Computed values

CaGa2As2O7 [R32] / the Bethe-Salpeter equation (on r2SCAN's bands, from G0W0's gap) / calculated lowest dipole-allowed excitonic transition energy (using the G_0W_0 gap) 5.48 eV